{"compound": "W_i in amorphous LaAlO3", "system": "q = +4 e, Fermi level in mid-gap, arithmetic mean over the global-minimum sites of the cells", "method": "r2SCAN meta-GGA", "remark": "not checked against measurements; a learned potential made the glass", "E_sol vs. bulk W [eV]": 1.62, "solution energy relative to a free W atom [eV]": -6.30}
{"compound": "Al(C2H5)Cl2 adsorbed on Al/Cu-terminated η2-CuAl(001) (axes b < c < a)", "method": "RPBE//rev-vdW-DF2", "remark": "the same calculation in rev-vdW-DF2 missed its lab check on binding energies", "free energy of adsorption with harmonic vibrational contributions at 200 °C and 10 Pa [eV]": 0.15, "free energy of adsorption with harmonic vibrational contributions at 300 °C and 10 Pa [eV]": 0.42, "free energy of adsorption with harmonic vibrational contributions at 400 °C and 10 Pa [eV]": 0.69}
{"compound": "ZnO", "system": "Ru on the Zn site, overall spin moment 1 μB when the defect charge is +3, 0 μB when it is +2", "method": "HSE06 hybrid DFT", "trap level E_t − E_v (+2/+3) [eV]": 0.22, "trap depth E_c − E_t (+2/+3) [eV]": 2.32}
{"compound": "hydrogen-terminated Si0.5Ge0.5 (100)-(2×1) with singly capped dimer atoms, modified by adding 3.3 × 10¹⁴ cm⁻² of HCl", "system": "recoil ejection of GeHSiCl3 from the surface, GeHSiCl3 kicked collectively along the outward normal, 1 Ge–Ge + 1 Ge–Si bonds to the surface, Ge depth 3.46 Å below the top atom, cell area 1.22 nm², 0 K", "method": "r2SCAN meta-GGA", "length of its Ge-Ge bond to the surface (before the kick) [Å]": 2.44, "interatomic distance in the Ge–Si bond to the surface before momentum transfer [Å]": 2.40, "intra-group Ge-Si bond length in the unkicked structure [Å]": 2.38, "intra-group Ge-H bond length in the unkicked structure [Å]": 1.55, "mean chlorine-silicon bond length within the group before the kick [Å]": 2.05, "net Bader charge on the group before the kick [e]": -0.18}
{"compound": "atomic N adsorbed on GaN(0001), with three F for every four top Ga atoms", "system": "0.95 adsorbates per nm²", "method": "HSE06-D3//r²SCAN+rVV10", "remark": "not checked against measurements; the slab has an unscreened polarization field; a bond of the surface opens", "adsorbate binding energy E_b (more negative = stronger binding) [eV]": -2.08, "E_ad referenced to 0.5 N2 [eV]": 2.82}
{"compound": "gas-phase dissociative ionization e⁻ + Al(NEtMe)2 → Al(NEtMe) + NEtMe⁺ (rearranged) + 2 e⁻", "method": "CCSD(T)//ωB97X-D3(BJ)", "remark": "not checked against measurements", "thermochemical onset at 0 K [eV]": 7.25}
{"compound": "Ge-Si bond breaking by HF(aq) plus H3O⁺(aq) in SiGe modeled as a Ge(SiH3)3-SiH3 cluster", "system": "explicit solvation by 3 extra waters, 1 molar etchant in preassociated form, direct channel, not via an adduct", "method": "ωB97M-V/SMD//B3LYP-D4", "remark": "this method missed its lab check; the change with temperature is unreliable; a lower path may exist; ωB97M-V's barriers for Ge and SiGe are far above those from measured etch rates", "maximum Gibbs energy rise from the reactants or any minimum to a later transition state at 80 °C [kJ/mol]": 207.7, "log10 of the Eyring rate constant per bond (s⁻¹) at 80 °C and 1 M preassociated etchant": -17.9}
{"compound": "Al2SiO5/GaN(0001) interface", "system": "Ga atom (bonded to 3 N at 1.98 to 2.00 Å; 0.0 Å from the defect's centre; 0.8 Å into the GaN from the interface at the Ga face (0001) of GaN) at a Ga dangling bond (backed by three N) (charge 0; spin moment 1 μB; 0.8 Å into the GaN from the interface at the Ga face (0001) of GaN) in a stack", "method": "PBEsol ΔSCF on HSE06 geometries", "remark": "atoms' shifts narrowly missed their lab check; one small model of the interface", "Ga 2p core-level shift in the initial-state approximation, with respect to the same atom in the absence of the defect [eV]": 0.18, "final-state (screening) contribution to the Ga 2p binding energy shift relative to the same atom in the defect-free structure [eV]": -0.15}
{"compound": "4H-SiC", "system": "defect pair of a N interstitial defect and N on the C site, at the k site of C, total magnetic moment 0 μ_B for q = +2 and 1 μ_B for q = +1", "method": "DD-r²SCAN", "remark": "the pair isn't bound at some charges; such values missed their lab check", "Franck–Condon energy E_FC in final charge state +2, from the ground-state geometry of initial charge state +1 [eV]": 0.47, "Huang–Rhys factor in charge state +2, starting from the geometry of charge state +1": 6.2, "1D effective phonon energy ħΩ, charge +2, +2/+1 CCD [meV]": 70, "Franck–Condon energy E_FC in final charge state +1, from the ground-state geometry of initial charge state +2 [eV]": 0.51, "Huang–Rhys factor in charge state +1, starting from the geometry of charge state +2": 6.3, "1D effective phonon energy ħΩ, charge +1, +2/+1 CCD [meV]": 75}
{"compound": "polar Pca2₁ HfO2 with cation-site fractions of 6.25% Sr and 6.25% W", "system": "zero pressure, single Hf28Sr2W2O64 SQS realization, uniform (no nucleation or domain walls) switching through the tetragonal phase", "method": "r2SCAN meta-GGA", "remark": "not checked against measurements", "polarisation switching barrier [meV per formula unit]": 30.9, "E_reversed − E_initial (dopants fixed in place) [meV per formula unit]": -12.7, "half of the polarisation reversal 2P_s along the c-axis [μC/cm²]": 49.1}
{"compound": "amorphous In-Ga-Zn oxide (In:Ga:Zn = 5:1:6)", "system": "Ga atom (bonded to 4 O at 1.81 to 1.89 Å), defect-free, quenched sample 7", "method": "r²SCAN with semicore states", "remark": "such values missed their lab check; a learned potential made the glass", "⁷¹Ga quadrupolar coupling constant C_Q [MHz]": -18.1}
{"compound": "NH2/NH-terminated β-Si3N4(0001) (6.0 NH2 nm⁻², 6.0 NH nm⁻²)", "system": "band of the antisymmetric deformation of CH3 bonded to O (4 modes per cell) at the reacting site after the step N-H* + Si(nPr)(OMe)3 → N-Si(nPr)(OMe)2* + MeOH, lateral cell size 1.5 nm²", "method": "DFT (PBEsol)", "remark": "not checked against measurements; the product may have lower forms; rough, from few k-points", "in-plane IR intensity per cell (x + y) [km/mol]": 29}
{"compound": "H-covered AlN(0001)", "system": "reaction H2O(g) + H* → OH* + H2(g) (exchange with a surface group; the molecule's H atom bonds to the surface group's H atom, and the rest of the molecule stays on the surface) at a surface Al atom, H on three top atoms in four, 1.00 nm² cell", "method": "r²SCAN+rVV10", "remark": "not checked against measurements", "pre-reaction adsorption energy, negative when bound [eV]": -2.21, "energy of the separated products relative to the separated reactants [eV]": -1.79, "energy of reaction from isolated reactants to adsorbed products, before any product desorbs [eV]": -1.85, "energy cost of desorbing the gaseous product from the surface [eV]": 0.06}
{"compound": "the gas-phase dissociative electron attachment e⁻ + ZnCl(NC4H8) → Zn(NC4H8)⁻ + Cl", "system": "ligand: pyrrolidino", "method": "CCSD(T)//ωB97X-D3(BJ)", "remark": "not checked against measurements", "thermochemical onset at 0 K [eV]": 3.20}
{"compound": "exchange reaction MoOCl4(g) + Ga(CH3)3(g) → MoO(CH3)Cl3(g) + Ga(CH3)2Cl(g)", "method": "transition-state theory with Eckart tunneling on PBE0-D3(BJ)//ωB97X-D3(BJ)", "remark": "not checked against measurements; overstated, as the saddle lies below the reactants", "log10 of the high-pressure-limit rate constant (cm³ molecule⁻¹ s⁻¹) at 100 °C": -15.6, "log10 of the high-pressure-limit rate constant (cm³ molecule⁻¹ s⁻¹) at 200 °C": -15.6, "log10 of the high-pressure-limit rate constant (cm³ molecule⁻¹ s⁻¹) at 300 °C": -15.5, "log10 of the high-pressure-limit rate constant (cm³ molecule⁻¹ s⁻¹) at 400 °C": -15.4}
{"compound": "single adatom of Cu at a step of type A (square microfacet) on Zn(0001)", "method": "transition-state theory on r²SCAN+rVV10", "remark": "this method missed its lab check on barriers; the adatom is metastable, as it's lower once it enters or rearranges the surface", "k_edge per path for hopping along the step foot (T = 25 °C) [s⁻¹]": 1.7e+06, "k_edge per path for hopping along the step foot (T = 100 °C) [s⁻¹]": 3.1e+07, "k_edge per path for hopping along the step foot (T = 250 °C) [s⁻¹]": 8.9e+08, "k_edge per path for hopping along the step foot (T = 400 °C) [s⁻¹]": 5.6e+09}
{"compound": "HCOO adsorbed on the Ru(0001) surface with 1.3 preadsorbed Cp ligands per nm²", "system": "simulation cell of 1.59 nm² in the surface plane", "method": "rev-vdW-DF2", "closest O(ads)–Ru(surf) contact [Å]": 2.12, "intramolecular O–C bond length of the adsorbed species [Å]": 1.27, "intramolecular C–H bond length of the adsorbed species [Å]": 1.11}
{"compound": "indium gallium oxide (amorphous, 1 In per 2 Ga)", "system": "In atom (bonded to 6 O; 3.59 Å from the defect) at an O vacancy holding two H (charge 0; as two H on metals; the missing O was bonded to 2 Ga; nearest metals Ga at 1.7 Å, Ga at 1.9 Å, Ga at 2.6 Å, In at 3.4 Å and In at 3.5 Å)", "method": "LAK on r²SCAN geometries", "remark": "such values missed their lab check, which had only other elements; a learned potential made the glass; includes a lasting rearrangement of the glass", "¹¹⁵In quadrupolar coupling constant C_Q [MHz]": 169}
{"compound": "surface obtained by adding 0.8 F atoms per nm² to bare Al(100)", "system": "recoil ejection of F from the surface, outermost F atom with 2 F-Al bonds to the surface, 5.873 eV recoil along the outward surface normal, 1.27 nm² cell, 0 K, single trajectory", "method": "r²SCAN molecular dynamics", "remark": "the fragment may still share charge with the slab where its flight was stopped", "rise in potential energy 7.15 fs into the simulation [eV]": 0.82, "rise in potential energy 15.15 fs into the simulation [eV]": 2.06, "rise in potential energy 22.84 fs into the simulation [eV]": 2.88, "rise in potential energy 33.65 fs into the simulation [eV]": 3.62, "rise in potential energy 46.44 fs into the simulation [eV]": 4.13, "rise in potential energy 58.4 fs into the simulation [eV]": 4.43}
{"compound": "Si-O bond breaking by HF(aq) plus H3O⁺(aq) in SiO2 modeled as a Si(OH)3-OSi(OSiH3)3 cluster", "system": "explicit solvation by 3 extra waters, 1 molar etchant in preassociated form, associative channel", "method": "LC-ωPBE-D3(BJ)/SMD//B3LYP-D4", "remark": "this method missed its lab check", "maximum Gibbs energy rise from the reactants or any minimum to a later transition state at 25 °C [kJ/mol]": 65.2, "log10 of the Eyring rate constant per bond (s⁻¹) at 25 °C and 1 M preassociated etchant": 1.4}
{"compound": "non-crystalline In–Ga–Zn oxide with [In]:[Ga]:[Zn] = 2:1:2", "system": "O atom (bonded to 2 In and 2 Zn; 3.12 Å from the defect) at interstitial H (charge -1; as a hydroxyl; nearest metals Zn at 2.4 Å, Zn at 2.5 Å, In at 2.7 Å, In at 2.9 Å and In at 3.0 Å)", "method": "HSE06 on r²SCAN geometries", "remark": "such values missed their lab check; a learned potential made the glass; it may ionize in a larger cell; metals trap two of the electrons, and in HSE06 such forms are almost never as stable as charge +1; includes a lasting rearrangement of the glass", "¹⁷O C_Q [MHz]": -1.65}
{"compound": "InP", "space_group": "F-43m, No. 216", "system": "As_In substitutional defect at a 30° Shockley partial with P core, Burgers vector 1/6⟨112⟩, line along ⟨110⟩, glide plane (111), core structure: glide set, with its core atoms paired along the line, one defect per 16.7 Å of line", "method": "HSE06 on r²SCAN geometries", "remark": "not checked against measurements", "most stable charge state at the dislocation core with the Fermi level at mid-gap [e]": 0.00, "most stable charge state in the bulk with the Fermi level at mid-gap [e]": 1, "charge transition level ε(+2/+1) in the bulk, relative to the VBM [eV]": 0.63, "charge transition level ε(+1/0) in the bulk, relative to the VBM [eV]": 0.91}
{"compound": "TaC", "space_group": "Fm-3m, No. 225", "system": "Ga diffusion by exchange with a vacancy, substituting for C, as a complex with a vacant C site", "method": "r2SCAN meta-GGA", "q_Bader(Ga) at the transition state [e]": -0.62, "μ(Ga) at the transition state [μ_B]": 0, "transition-state relaxation volume [Å3]": 14.1, "minimum Ga-Ta distance at the transition state [Å]": 2.21, "minimum Ga-C distance at the transition state [Å]": 2.72}
{"compound": "shorted MIM structure with iridium-terminated IrAl(001) plates and a (001)-oriented P4mm PbZr0.5Ti0.5O3 insulator", "system": "16 cation planes thick, ending in (Zr,Ti)O2 below and PbO above, ordered alloy, CsCl-type IrAl strained to fit the film, abrupt single-domain model, polarized away from the top interface", "method": "HSE06 band edges on the r²SCAN+rVV10 line-up", "remark": "this method missed its lab check; the electrode is strained by up to 5.7%; carriers spilled into the film in r2SCAN+rVV10, so barriers and fields reflect a pinned band edge, not the interface", "n-type SBH (polarization away from the interface) [eV]": 1.55, "electron Schottky barrier height with polarization pointing toward the interface [eV]": 0.06, "φ_Bp at the interface where P points from the electrode into the film [eV]": 2.00, "φ_Bp at the interface where P points from the film into the electrode [eV]": 3.49}
{"compound": "Si(111) with one Si-H bond per outermost atom, of which 7.8 per nm² are converted to Si-I", "system": "recoil ejection of SiI from the surface, kick along the outward normal to the group SiI as a whole, which has 3 Si-Si bonds to the surface and whose Si lies 2.45 Å below the highest atom, 1.15 nm² cell at 0 K, one trajectory after a recoil of 29.07 eV, the departing fragment being the kicked atoms with any ligands that hung on them, less any that have broken away", "method": "r²SCAN molecular dynamics", "peak force opposing the fragment's departure [eV/Å]": 3.99, "upward displacement of the departing fragment at the peak retarding force [Å]": 1.05}
{"compound": "non-crystalline In–Ga–Zn oxide with [In]:[Ga]:[Zn] = 1:3:6", "system": "Zn atom (bonded to 4 O; 3.31 Å from the defect) at an O vacancy (charge 0; the missing O was bonded to 1 Ga and 3 Zn; nearest metals Zn at 1.4 Å, Ga at 1.6 Å, Zn at 2.4 Å, Zn at 2.6 Å and Zn at 3.3 Å)", "method": "HSE06 on r²SCAN geometries", "remark": "such values missed their lab check; a learned potential made the glass; includes a lasting rearrangement of the glass", "⁶⁷Zn NQCC (C_Q) [MHz]": 32.9}
{"compound": "α-quartz SiO2", "system": "defect pair of Ge on the Si site and B on the Si site, overall spin moment 1 μB when the defect charge is 0, 0 μB when it is -1", "method": "DD-r²SCAN", "remark": "such values missed their lab check", "vertical optical emission energy, conduction band to defect, charge 0 before capture [eV]": 4.26, "Franck-Condon photoionization energy for electron release from charge -1 [eV]": 8.53, "vertical PL energy, valence band hole captured by the defect at q = -1 [eV]": 2.05, "vertical photoionization energy for hole emission from charge state 0 [eV]": 6.32}
{"compound": "sapphire (Al2O3)", "system": "defect pair of a Cu interstitial defect and N on the O site, charge +2, spin 1, about C1 symmetry, nucleus: O with 4 Al at 1.86 to 1.99 Å, 4.59 Å from the atom with the most spin", "method": "r²SCAN on HSE06 geometries", "¹⁷O quadrupolar coupling constant C_Q [MHz]": 2.28, "atomic spin population (Voronoi partitioning) [electrons]": 0.024}
{"compound": "Ir_i in amorphous AlN", "system": "q = -1 e, Fermi level in mid-gap, arithmetic mean over the global-minimum sites of the cells", "method": "HSE06 on r²SCAN geometries", "remark": "not checked against measurements; a learned potential made the glass", "solution energy relative to a free Ir atom [eV]": -4.13}
{"compound": "baddeleyite (ZrO2)", "system": "Pt on the Zr site, overall spin moment 2 μB when the defect charge is +2, 1 μB when it is +1", "method": "DD-r²SCAN", "remark": "the same atoms are lower as another defect; the carrier changes its orbital on the way; the host also self-traps holes; from an extrapolated curve; such barriers missed their lab check, and real ones can be far lower", "hole capture barrier E_b (classical, CCD, initial charge state q = +1) [eV]": 0.01}
{"compound": "beta-Ga2O3", "space_group": "C2/m", "system": "Be on Ga's site next to a vacancy of O, on the Ga site with 4 O neighbours at a mean 1.84 Å and the O site with 3 Ga neighbours at a mean 1.91 Å, net spin 1 μB at charge 0 and 0 μB at charge -1, in a metastable form at charge -1", "method": "HISS", "remark": "one charge is never the lowest (negative U); the host also self-traps holes; such values missed their lab check", "vertical PL energy, valence band hole captured by the defect at q = -1 [eV]": 2.29}
{"compound": "antipolar orthorhombic (Pbca) HfO2 co-doped with 6.25 cat.% Al and 6.25 cat.% Nb", "system": "+2% biaxial strain relative to the polar phase's (001) plane, lowest-energy orientation for this phase, one Hf28Al2Nb2O64 SQS cell", "method": "DFT (PBEsol)", "remark": "not checked against measurements", "min(a_pc, b_pc, c_pc) [Å]": 4.879, "intermediate pseudocubic lattice parameter [Å]": 5.080, "longest pseudocubic axis [Å]": 5.335}